Crystal & Method & Remark & Bond strength (BDE, 0 K) [eV] \\
\hline
ZrCl(NH2)3 → ZrCl(NH2)2 + NH2 (gas phase) & CCSD(T)//ωB97X-D3(BJ) & not checked against measurements & 4.27 \\
reaction GeF(OH)(g) → Ge(OH)(g) + F(g) & ωB97M-V//ωB97X-D3(BJ) & not checked against measurements & 5.67 \\
gas-phase dissociation GaCl2(NHtBu) → GaCl2 + NHtBu & ωB97M-V//ωB97X-D3(BJ) & not checked against measurements & 3.45 \\
Al(O2CH)3 → Al(O2CH)2 + O2CH (gas phase) & r2SCAN-D4//ωB97X-D3(BJ) & not checked against measurements & 5.65 \\